Computed values

According to HSE06, LiLaTi₂O₆ (I-42m, #121) (at 4.5 GPa) has a theoretical band gap Eg of 3.61 eV.

According to LDA, a sheet of Cr3Se4 (-1% uniaxial strain along a shortest lattice vector) has an electronic density of states near the Fermi level (within about 0.2 eV) of 0.486 states/eV per atom, a spin polarisation near the Fermi level of 82.56 %, a maximum site-projected spin moment of 3.815 Bohr magnetons, an energy relative to the unstrained structure of 0.606 meV atom⁻¹ and a uniaxial stress (tension positive) of -1.143 N/m.

According to LDA, Ga₂NP (P-3m1, #164) has an electronic density of states near the Fermi level (within about 0.2 eV) of 0.334 states/eV per atom and an average Fermi velocity of 8.923 10⁵ m/s.

At the LDA level, Mg3SeTe2 (Imm2) (+2.25% biaxial strain in the (010) plane, other dimensions held) shows a softest optical mode frequency at q = 0 (negative if unstable) of 53.91 cm⁻¹.